Computed values

formula, space group, case, functional, four phonon percent of heat carrying phonons scattering, tunnelling percent of conductivity
rhombohedral SrBi2Al2O7 (strontium bismuth aluminum oxide), "R32, #155", at a temperature of 300 K, r2SCAN meta-GGA, 12, 10
triclinic zinc disulfate, "P-1, #2", at a temperature of 300 K, r2SCAN meta-GGA, 9, 15
kieserite-type ZnSeO4·H2O, -, at a temperature of 300 K, r2SCAN meta-GGA, 10, 13
kukharenkoite-(La) (Ba2La(CO3)3F), -, at a temperature of 300 K, r2SCAN meta-GGA, 6, 20